rhombohedral NaLaTl₂I₆ (space group R3)
functional: GGA-PBEsol
C13: 11.30 GPa
C33: 14.29 GPa
C44: 4.63 GPa
Hill-averaged Poisson ratio: 0.389